First-principles data

r2SCAN predicts that CsCl-type CoAl has a density of states within about 0.2 eV of the Fermi energy of 0.379 states/eV per atom, an average Fermi velocity of 3.442 10⁵ m/s, a Hill shear modulus of 118.4 GPa, an E_VRH of 295.6 GPa, a single-crystal elastic constant C11 of 295.2 GPa and a single-crystal elastic constant C12 of 146.4 GPa. When it is measured, the Young's modulus is 294 GPa (B2).

PBE gives cubic Cu2Te a lowest zone-centre optic mode frequency (negative when imaginary) of 90.71 cm-1.

PBE predicts that Mg4SnGeSi2N8 (P1) (+1.5% uniaxial strain along [100]) has an E_strain of 1.764 meV per atom and a uniaxial stress (tension positive) of 3.314 GPa.

MACE-MPA-0 (machine-learned potential) predicts that orthorhombic LaInO3 (Pnma) (uniaxial strain ∥ [010]: +1.5%, transverse dimensions constant) has an E_strain of 1.839 meV per atom and a uniaxial stress (tension positive) of 2.647 GPa.